{"compound": "3C-SiC", "system": "Mg substituting for Si, overall spin moment 2 μB when the defect charge is 0, 1 μB when it is -1", "method": "DFT-HSE06", "remark": "such values missed their lab check", "E_rel (q = 0, from the q = -1 geometry) [eV]": 0.30, "electron–phonon coupling strength (Huang–Rhys factor) in charge state 0, from the geometry of charge state -1": 5.4, "ħΩ (charge 0, 0/-1 configuration coordinate) [meV]": 46, "E_rel (q = -1, from the q = 0 geometry) [eV]": 0.38, "electron–phonon coupling strength (Huang–Rhys factor) in charge state -1, from the geometry of charge state 0": 5.3, "ħΩ (charge -1, 0/-1 configuration coordinate) [meV]": 65}
{"compound": "α-quartz SiO₂", "space_group": "P3₂21", "system": "Sn-H pair (Sn_Si–Hᵢ), overall spin moment 0 μB when the defect charge is +1, 1 μB when it is 0", "method": "DFT-r2SCAN", "remark": "such values missed their lab check", "E_rel (q = +1, from the q = 0 geometry) [eV]": 1.95, "electron–phonon coupling strength (Huang–Rhys factor) in charge state +1, from the geometry of charge state 0": 85, "ħΩ (charge +1, +1/0 configuration coordinate) [meV]": 20, "E_rel (q = 0, from the q = +1 geometry) [eV]": 1.81, "electron–phonon coupling strength (Huang–Rhys factor) in charge state 0, from the geometry of charge state +1": 65, "ħΩ (charge 0, +1/0 configuration coordinate) [meV]": 24}
{"compound": "B1 MgO", "system": "Co substituting for Mg, overall spin moment 1 μB when the defect charge is +2, 0 μB when it is +1", "method": "HISS", "remark": "the spin is unsure; such values missed their lab check", "E_rel (q = +2, from the q = +1 geometry) [eV]": 0.98, "electron–phonon coupling strength (Huang–Rhys factor) in charge state +2, from the geometry of charge state +1": 13, "ħΩ (charge +2, +2/+1 configuration coordinate) [meV]": 70, "E_rel (q = +1, from the q = +2 geometry) [eV]": 1.03, "electron–phonon coupling strength (Huang–Rhys factor) in charge state +1, from the geometry of charge state +2": 13, "ħΩ (charge +1, +2/+1 configuration coordinate) [meV]": 71}
{"compound": "monoclinic HfO₂", "space_group": "P2₁/c", "system": "interstitial W atom, overall spin moment 1 μB when the defect charge is -1, 0 μB when it is -2", "method": "DFT-HSE06", "remark": "such values missed their lab check", "E_rel (q = -1, from the q = -2 geometry) [eV]": 0.80, "electron–phonon coupling strength (Huang–Rhys factor) in charge state -1, from the geometry of charge state -2": 34, "ħΩ (charge -1, -1/-2 configuration coordinate) [meV]": 17, "E_rel (q = -2, from the q = -1 geometry) [eV]": 0.94, "electron–phonon coupling strength (Huang–Rhys factor) in charge state -2, from the geometry of charge state -1": 41, "ħΩ (charge -2, -1/-2 configuration coordinate) [meV]": 17}